- RhSb in Pnma, r2SCAN structure, axes b < a < c: PBEsol + Boltzmann transport with a constant relaxation time (remark: the same calculation in r2SCAN missed its lab check on Hall coefficients for a constant mean free path; the mean Hall coefficient's sign depends on the scattering that is assumed) ordinary weak-field Hall coefficient at 295 K (negative if electron-like) (field along a) 2.87 ×10⁻¹⁰ m³/C, ordinary weak-field Hall coefficient at 295 K (negative if electron-like) (field along b) -4.24 ×10⁻¹⁰ m³/C, ordinary weak-field Hall coefficient at 295 K (negative if electron-like) (field along c) 8.34 ×10⁻¹⁰ m³/C, ordinary weak-field Hall coefficient at 295 K (negative if electron-like) (averaged over directions) 2.33 ×10⁻¹⁰ m³/C
- CuAu-type NaBi, r2SCAN-relaxed structure: LAK + Boltzmann transport with a constant relaxation time (remark: the same calculation in r2SCAN missed its lab check on Hall coefficients for a constant mean free path; without dispersion, so weakly bound layers or chains may lie too far apart; the lattice has imaginary phonons at 295 K in one or more functionals; a component's sign depends on the scattering that is assumed; so anisotropic that a polycrystal's value can lie far from the mean) ordinary weak-field Hall coefficient at 295 K (negative if electron-like) (field along a) 1.09 ×10⁻¹⁰ m³/C, ordinary weak-field Hall coefficient at 295 K (negative if electron-like) (field along c) -0.202 ×10⁻¹⁰ m³/C, ordinary weak-field Hall coefficient at 295 K (negative if electron-like) (averaged over directions) 0.659 ×10⁻¹⁰ m³/C